Q: What does r²SCAN give for monoclinic Na2OP2Pt2S7 [Cm, #8]?
A: The avg. distance from S to its 2 NNs is 2.191 angstrom and the avg. distance from O to its 2 NNs is 1.852 angstrom.

Q: What does r²SCAN give for Al2S3 [Cc]?
A: The avg. distance from S to its 2 NNs is 2.257 angstrom.

Q: What does r²SCAN give for RbKAu2SeS [Amm2] (remark: doubtful: two programs disagree under PBEsol)?
A: The avg. distance from S to its 2 NNs is 2.319 angstrom.